Computed values

[r²SCAN] cubic PdNiV6 (Pm-3): unscreened Drude plasma energy = 2.42 eV, smallest principal Drude plasma energy ħω_p = 2.17 eV, lowest plasmon energy = 11.15 eV, LSPR quality factor −ε′/ε″ (λ = 633 nm) = 0.38, solar absorptance αs (opaque) = 33 %, T_lum (film thickness 10 nm) = 14 %
[r²SCAN] Ag2Zn2F7 (Fd-3m): unscreened Drude plasma energy = 0.49 eV, lowest plasmon energy = 0.88 eV, transparency window width above the plasmon energy = 1.47 eV, solar absorptance αs (opaque) = 91 %, T_lum (film thickness 10 nm) = 92 %, avg. Im ε_inter for λ from 800 to 2500 nm = 0.88
[r²SCAN] TaV2Mo3 (P4/mmm): unscreened Drude plasma energy = 7.42 eV, smallest principal Drude plasma energy ħω_p = 6.82 eV, lowest plasmon energy = 11.19 eV, solar absorptance αs (opaque) = 33 %, T_lum (film thickness 10 nm) = 16 %, hyperbolic spectral bandwidth Δ(ħω) = 0.00 eV
[r²SCAN] TiVB3 (Cmcm): unscreened Drude plasma energy = 3.27 eV, smallest principal Drude plasma energy ħω_p = 3.13 eV, lowest plasmon energy = 23.30 eV, solar absorptance αs (opaque) = 43 %, T_lum (film thickness 10 nm) = 22 %, hyperbolic spectral bandwidth Δ(ħω) = 0.00 eV
[r²SCAN] Ni6InAs (P4/mmm): unscreened Drude plasma energy = 2.39 eV, lowest plasmon energy = 17.07 eV, LSPR quality factor −ε′/ε″ (λ = 633 nm) = 0.70, solar absorptance αs (opaque) = 35 %, T_lum (film thickness 10 nm) = 26 %, hyperbolic spectral bandwidth Δ(ħω) = 0.00 eV
[r²SCAN] hexagonal SnAlZr4N2 (P-6m2): unscreened Drude plasma energy = 4.26 eV, smallest principal Drude plasma energy ħω_p = 2.87 eV, lowest plasmon energy = 14.80 eV, solar absorptance αs (opaque) = 43 %, T_lum (film thickness 10 nm) = 21 %, hyperbolic spectral bandwidth Δ(ħω) = 0.00 eV
[r²SCAN] NbCuIn2 (P4/mmm): unscreened Drude plasma energy = 4.27 eV, smallest principal Drude plasma energy ħω_p = 4.22 eV, lowest plasmon energy = 13.69 eV, solar absorptance αs (opaque) = 53 %, T_lum (film thickness 10 nm) = 26 %, hyperbolic spectral bandwidth Δ(ħω) = 0.00 eV
[r²SCAN] tetragonal Ag2MgSc (P4/mmm): unscreened Drude plasma energy = 5.65 eV, smallest principal Drude plasma energy ħω_p = 5.54 eV, lowest plasmon energy = 10.19 eV, LSPR quality factor −ε′/ε″ (λ = 633 nm) = 0.06, solar absorptance αs (opaque) = 36 %, T_lum (film thickness 10 nm) = 31 %